Computed values

Tl2Mn3Br8 (R-3m); r2SCAN+U+rVV10; magnetic moment per atom 0.00 μB per atom
cubic antimony sulfide iodide (SbSI) (F-43m, cubic); r²SCAN; magnetic moment per atom 0.00 μB per atom
tetragonal AuCsBr2Cl (I4/mmm, tetragonal); r2SCAN+rVV10; magnetic moment per atom 0.00 μB per atom
tetragonal Cu2BiO4 (I41/a, tetragonal); r²SCAN; magnetic moment per atom 0.00 μB per atom
rhombohedral ScCu3S3 (R-3, rhombohedral); r²SCAN; magnetic moment per atom 0.00 μB per atom
trigonal gadolinium monochloride (GdCl) (P-3m1, trigonal); r2SCAN+rVV10; magnetic moment per atom 0.00 μB per atom
CrVO4-type indium(III) phosphate (Cmcm, orthorhombic); HSE; magnetic moment per atom 0.00 μB per atom
orthorhombic FeTaGe (Pnma, orthorhombic); r²SCAN; magnetic moment per atom 0.00 μB per atom